Simulation summary

| crystal | symmetry | system | theory | remark | result | experiment |
|---|---|---|---|---|---|---|
| Ag2CdSiS2Se2 | C2 | +0.8% uniaxial strain along [010] | HSE | - | volume per atom 24.1 Å³ per atom | - |
| BiOF | R-3m | - | QSGW | - | calculated energy band gap 4.96 eV | BiOF (P4/nmm): band gap = 3.4 eV |
| CuCoSnSe4 | Imma | - | PET-OMat-S (machine-learned potential) | without LO-TO splitting | highest optical phonon frequency at Γ 260 cm^-1 | - |
| Co2PdFe4 | I4mm | -0.8% biaxial strain in the (110) plane | r²SCAN | - | net magnetization 2.18 μB/atom | - |
| V2FePd5 | P-4m2 | on the lattice of V2FeCu5 | GGA-PBEsol | doubtful | calculated energy band gap 0.00 eV | - |
| Co3Ni2Si5 | P4/mmm | - | LDA+SOC | - | net magnetization 0.08 μB/atom | - |
| MnCr4Al | F-43m | - | r²SCAN | - | N(E) within ~0.2 eV of E_F 0.710 states/eV per atom; spin polarization around the Fermi energy 29.58 %; largest on-site spin moment 3.049 μ_B | - |
| NaAgTlPO4 | I-4 | - | DFT-LDA | doubtful: it includes the strain energy of another functional's geometry | ΔH_f -1.73 eV per atom | - |
| TaCo2Ni | I-4m2 | - | WC | - | net magnetization 0.40 μB/atom | - |
| Ga4GeSb2Se | I-42m | - | vdW-DF2 | - | K_0 34 GPa | - |
| Mg2Be4Se3Te3 | P3m1 | - | PET-OMat-S (machine-learned potential) | - | ΔH_f -0.64 eV per atom | - |
| Ge3Sn3Si2 | Cm | +0.5% biaxial strain in the (001) plane | GGA-PBEsol | - | volume per atom 26.2 Å³ per atom | - |
| C10H6Cl6N2O2 | P-1 | - | rVV10 | doubtful | m_h* (harmonic average over directions) 4.883 m_0 | - |
| LiCo2SbSe4 | I-42m | - | MACE-MPA-0 (machine-learned potential) | - | frequency of the lowest Γ-point optical mode (negative values denote imaginary frequencies) 46.95 cm^-1 | - |
| 8H-SiC | - | +1.8% shear strain between [11-20] and [1-100] | GGA-PBEsol | - | calculated smallest valence-to-conduction band gap at the same k-point 2.691 eV | unstrained SiC (cubic, F-43m): smallest direct gap = 6.0 eV (300 K) |
| Al3Ga4N4P3 | Imm2 | - | PET-OMat-S (machine-learned potential) | doubtful: it includes the strain energy of another functional's geometry | ΔH_f -0.45 eV per atom | - |
| Rb2MgMnF6 | Fm-3m | spins alternating (111) planes | TPSSh | - | net magnetization 0.00 μB/atom | - |
| Bi2Sb4O8BrCl | I4/mmm | on the lattice of In2Sb4O8BrCl | AM05 | - | conduction-band effective mass 0.34 m_0 | - |
| Mn2Ge | P63/mmc | -3% uniaxial strain along [0001], other dimensions held | GGA-PBEsol | - | net magnetization 1.27 μB/atom | - |
| LiLaS2 | R-3m | - | HSE | - | ΔH_f -2.00 eV per atom | - |
| Ru2CoAgAl6 | Amm2 | at 10 GPa | GGA-PBEsol | - | volume per atom 13.0 Å³ per atom | - |
| ZrSi4C5 | P3m1 | - | r²SCAN | doubtful | m_h* (harmonic average over directions) 0.694 m_0 | - |
| Ba2PbScTi2O9 | P-3m1 | - | HSE | - | N(E) within ~0.4 eV of E_F 0.453 states/eV per atom | - |
| Mn7Pd9 | I4/mmm | at 6 GPa | r²SCAN | not the ground state | net magnetization 2.01 μB/atom | - |
| W2Si3Ge | Amm2 | +2.4% uniaxial strain along [100] | AM05 | - | calculated energy band gap 0.00 eV | - |
| Cs2MnCl5Br | I4mm | spins 120° spiral | GGA-PBEsol | - | mean nearest-neighbor separation 2.579 Å | - |
| Ti4CrN4 | I4/m | +3.6% biaxial strain in the (001) plane | HSE | - | net magnetization 0.30 μB/atom | - |
| InGa4N2As3 | Imm2 | - | PET-OMat-S (machine-learned potential) | - | K_0 82 GPa | - |
| TiCoCu | I4mm | at 7.5 GPa | GGA-PBEsol | - | net magnetization 0.08 μB/atom | - |
| HgCN2 | P21/c | -1.5% biaxial strain in the (001) plane | r²SCAN+rVV10 | - | longest Hg–X distance (X = first-shell neighbor) 2.115 Å | - |
| CN | F-43m | - | MS-PBEl | - | volume per atom 6.2 Å³ per atom | - |
| MnCo4Al5 | P4/mmm | on the lattice of MnCo4Ga5 | r²SCAN | - | N(E) within ~0.2 eV of E_F 0.305 states/eV per atom; spin polarization around the Fermi energy 15.40 %; largest on-site spin moment 2.681 μ_B | - |